Computed values

Crystal; Symmetry; System; Functional; Remark; Result
NbMoN2; P-3m1; -3% uniaxial strain along [0001], other dimensions held; PET-OMat-S (machine-learned potential); -; "energy relative to the unstrained cell 21.10 meV/atom; uniaxial stress, positive in tension -21.98 GPa"
SnSi2O6; C2; +1% uniaxial strain along [100]; LDA; -; "energy relative to the unstrained cell 0.170 meV/atom; uniaxial stress, positive in tension 0.338 GPa"
ZnCuS2; P-4m2; -; PET-OMat-S (machine-learned potential); -; lowest optical phonon at the zone centre (negative if imaginary) 89.58 cm⁻¹
MoTiS3Se; P3m1; -; LDA; doubtful: it includes the strain energy of another functional's geometry; formation energy -1.11 eV/atom
Mo2S3Te; Imm2; +0.8% uniaxial strain along [100]; PBE+D3(BJ); -; electron effective mass 0.62 m_e
Pd2Fe3; Fmmm; same cell size and shape as Fe3Co2; PBEsol; -; magnetic moment 1.39 μB/atom
NbTa2N3; P3; [11-20] axis strained uniaxially by -2.4%; PBEsol; -; "energy relative to the unstrained cell 9.186 meV/atom; uniaxial stress, positive in tension -10.56 GPa"
ZrSi2O6; C222; [100] axis strained uniaxially by -1%; PBE; -; "longest distance from O to its first shell of neighbours 1.632 Å; mean transverse strain 0.345 %"